Simulation summary

When a nanosheet of ordered InTe$_{0.5}$Se$_{0.5}$ (space group R3m) (layer number N = 1) is calculated with DFT (LDA) (remark: doubtful), the ionization potential is 5.45 eV.

When the (001) surface of alpha-cristobalite GeO2 (space group P41212) (10.8 Å film) is calculated with DFT-PBEsol, the ionization potential is 8.06 eV.

We ran PBEsol+D3(BJ) on the Ga$_{3}$As$_{2}$Bi (100) surface (space group I-4m2) (film thickness 4.2 Å) and found that its ionization potential is 4.33 eV.

When the CuPt-ordered In$_{0.5}$Ga$_{0.5}$P (11-20) surface (film thickness 4.0 Å) is calculated with DFT-PBEsol, the ionization potential is 5.51 eV.